First-principles data

r2SCAN run on Rh5RuNi2 (space group I4/mmm) finished: small-sphere absorption in water over the 400–700 nm range = 7.9 μm²/μm³, small-sphere absorption in water over the 700–1350 nm range = 1.9 μm²/μm³
r2SCAN+rVV10 run on CrNa2SbTe4 (space group P2/m) finished: volume per atom = 28.6 Å³/atom